Crystal, Symmetry, System, Theory, Remark, Average volume per atom [A^3/atom]
CuZnGa2, Cmcm, -1% biaxial strain in the (010) plane, HSE06, -, 15.6
orthorhombic CoMn7B4, "Amm2, #38", -, PBEsol, doubtful, 8.5